Computed values

Calculations on BiAlO3 (No. 160) with DFT (PBEsol) yield a direction-averaged hole mass mh (harmonic mean) of 1.388 m₀.
Calculations on Ba2AlNbSe6 (No. 123) with PET-OMat-S (machine-learned potential) yield a bulk modulus B of 55 GPa.
With PBE+U, we obtain for Li4NbNi3O8 (R-3m) a net magnetic moment μ of 0.31 μ_B/atom.
Calculations on Al2PBr (No. 187) with rev-vdW-DF2 yield a formation energy of -0.29 eV/atom.
Calculations on 2H-indium monoarsenide with r2SCAN meta-GGA yield a mean nearest-neighbour distance of 2.643 angstrom, a length of lattice vector a of 4.310 angstrom, a cell parameter along the c axis of 7.085 angstrom and an In-site bond length averaged over the 4 nearest neighbours of 2.645 angstrom. In the lab, InAs (P63mc) shows a = 4.274 Å (wurtzite).
Calculations on RbAgCl2 (No. 164) with HSE06+D3(BJ) yield a calculated E_gap of 4.09 eV.
Calculations on ZrSi2N4 (No. 6) with HSE06@PBE yield a calculated E_gap of 3.47 eV.
With r2SCAN+D3(BJ), we obtain for Cd5MgS2Se4 (No. 156) (remark: doubtful: it includes the strain energy of another functional's geometry) a formation energy of -0.87 eV/atom.
With DFT (PBEsol), we obtain for TaNbC2 (P-6m2) (on the lattice of TaNbN2) a density of states within about 0.2 eV of the Fermi energy of 0.499 states/eV per atom and a mean magnitude of the group velocity on the Fermi surface of 4.572 10⁵ m/s.
With vdW-DF-cx, we obtain for ordered In0.5Ga0.5S (No. 187) (-0.75% uniaxial strain along [1-100]) an electron effective mass of 0.16 m₀.
With rev-vdW-DF2, we obtain for lead(II) metavanadate (No. 12) a length of lattice vector a of 15.71 angstrom, a unit cell dimension b of 3.670 angstrom, a cell parameter along the c axis of 9.468 angstrom, a density ρ of 5.253 g/cc, a mean nearest-neighbour distance of 1.806 angstrom and a lattice angle β of the conventional cell of 110.2 degrees. In experiments on PbV2O6 (Pnma), the density is 5.88 g/cm³.
Calculations on Cd5SSe2Te2 (No. 44) with Stillinger-Weber (force field) yield a minimum optical phonon frequency ω_min at the Γ point (imaginary modes negative) of 46.92 cm⁻¹.
With MACE-MPA-0 (machine-learned potential), we obtain for Ba2SrZr3O9 (No. 123) an atomic volume of 15.2 Å^3/atom.
Calculations on SiCO4 (P21) with DFT (PBE) (remark: doubtful: it includes the strain energy of another functional's geometry) yield a formation energy of -1.70 eV/atom.
Calculations on In2GaAlO6 (P-6m2) (at 9 GPa) with DFT (PBE) yield a minimum optical phonon frequency ω_min at the Γ point (imaginary modes negative) of 88.46 cm⁻¹.
With DFT (PBEsol), we obtain for BiSbSTe2 (No. 6) (+2.25% biaxial strain in the (001) plane, other dimensions held) an E_strain of 7.976 meV/atom and an average of the two in-plane principal stresses (tension taken as positive) of 1.787 GPa.